At the r2SCAN + Landauer transport level, Mg at the Σ3 (112)[1-10] symmetric tilt grain boundary (coherent twin) in bcc Mo (substituting for Mo, 8.22 solute atoms per nm²) (remark: this method missed its lab check on pure metals' clean boundaries; the solute hardly binds there; the solute's site lies off the boundary plane; the solute changed the boundary's structure; may not be converged) shows a specific resistance added to the clean boundary's of 0.396 fΩ m², a specific resistance of 1.06 fΩ m², a mean electron reflection probability of 55.9 % and a Landauer conductance per area of 0.5292 ×10¹⁵ S/m².